- the reaction Ru(CH2CHCH2)(CH2CCH2)(cod)* → Ru(CH2CHCH2)(cod)* + CH2CCH2* on Ru(0001), cod: 1,5-cyclooctadiene: rev-vdW-DF2 (remark: the barrier may be far too high, as the path may not begin at the reactant's lowest pose) length of the breaking Ru-C bond in the transition state 3.10 Å, magnitude of the TS imaginary frequency with the slab atoms held fixed 26 1/cm, net Bader charge of the adsorbate at the transition state -0.83 e, ZPE correction to the forward barrier 0.05 eV
- Ru(CH$_{2}$C(CH)CH$_{2}$)(CO)$_{3}$(ad) → Ru(CO)$_{3}$(ad) + CH$_{2}$C(CH)CH$_{2}$(ad) on RuAl(100) (Al-terminated): rev-vdW-DF2 length of the breaking Ru-C bond in the transition state 2.92 Å, magnitude of the TS imaginary frequency with the slab atoms held fixed 121 1/cm, net Bader charge of the adsorbate at the transition state -2.88 e, ZPE correction to the forward barrier -0.05 eV
- RuCl2(CO)2* → RuCl2(CO)* + CO* on Ru/Si-terminated RuSi(110) with the CsCl structure: rev-vdW-DF2 (remark: further bonds break past the saddle) length of the breaking Ru-C bond in the transition state 2.99 Å, magnitude of the TS imaginary frequency with the slab atoms held fixed 40 1/cm, net Bader charge of the adsorbate at the transition state -1.35 e, ZPE correction to the forward barrier -0.02 eV